First-principles data

We ran PBE on a (11-20) slab of CoAg (space group P-6m2, hexagonal) (d_slab = 6.8 Å) and found that its mean distance to the nearest neighbour is 2.487 Å, its distance between the film's outermost nuclei is 5.840 Å and its shortest distance between two atoms is 2.229 Å.
We ran rev-vdW-DF2 on P_{S} (next to 6 Mo) in ZrMoCS (space group P-6m2, hexagonal) (x_P = 12.5%) and found that its density of states within about 0.4 eV of the Fermi level is 0.465 states/eV per atom.
When TiSi3O8 (space group P3m1, trigonal) is calculated with optB88-vdW, the hole mass (harmonic mean over directions) is 1.458 m_e.
We ran r2SCAN on Pd3Pt3SiGe2 (space group Pm, monoclinic) and found that its density of states within about 0.4 eV of the Fermi level is 0.205 states/eV per atom and its energy of mixing from PdPtGe and PdPtSi in the P1 structure is 2.123 meV/atom.
When a (100) slab of In3P2Sb (space group Imm2, orthorhombic) (d_slab = 8.6 Å) is calculated with PBEsol, the ionization potential is 4.99 eV.
We ran PBE+D3(BJ) on a 2D sheet of NbWSn2S8 (space group Cm, monoclinic) (1-layer) and found that its work function is 5.91 eV.
When a (11-20) slab of HfTaC2 (space group R-3m, rhombohedral) (d_slab = 4.8 Å) is calculated with PBEsol, the surface energy is 3.93 J/m2.
We ran vdW-DF2 on F_{O} (site 3 of 6) in CuZnO2 (space group P3m1, trigonal) (on 1 of 18 sublattice sites) and found that its density of states within about 0.4 eV of the Fermi level is 0.646 states/eV per atom.